| Compound | Symmetry | Method | Result |
|---|---|---|---|
| MnHgCl4 | R-3m | r2SCAN+U+rVV10 | nearest-neighbour Mn–Cl distance 2.57 Å; nearest-neighbour Hg–Cl distance 2.67 Å |
| UNbB4 | P6/mmm | DFT-r2SCAN | total magnetic moment per atom 0.0 Bohr magnetons per atom |
| Sn2Al3CuCa3 | P-62m | DFT-r2SCAN | shear modulus 42.2 GPa; elastic modulus (E) 102 GPa; Poisson's ratio 0.20; mass density 4.09 g/cm^3; bulk modulus under hydrostatic loading 57.0 GPa; AU 0.27 |
| LaMgPt | P-62m | DFT-r2SCAN | (ρλ)_max (worst transport axis) 23.2 ×10⁻¹⁶ Ω m² |